DFT results

Mn_4 on fully CH<sub>3</sub>-terminated Si(111) (one CH<sub>3</sub> on each top Si atom), lowest total energy among the structures sampled, no cluster-surface reaction by DFT-PBEsol (remark: the same calculation in r2SCAN+rVV10 missed its lab check; includes a change of depth between the clusters; rests on an intact structure that is metastable against reacting with the surface; a cluster changed between flat and heaped in this method; its magnetic state differs between methods) -> ΔE of fission into supported clusters of size 2 and 2 -4.31 eV
Pd_n cluster (n = 4) adsorbed on a 1T-phase HfS<sub>2</sub> monolayer, lowest total energy among the structures sampled, no cluster-surface reaction by rev-vdW-DF2 (remark: the same calculation in r2SCAN+rVV10 missed its lab check; rests on an intact structure that is metastable against reacting with the surface) -> ΔE of fission into supported clusters of size 2 and 2 0.07 eV